Computed values

Bi14WO24 (I4/m) by r2SCAN meta-GGA → bulk modulus B_0 53 GPa
PtHg (P4/mmm, #123) by r2SCAN meta-GGA → bulk modulus B_0 164 GPa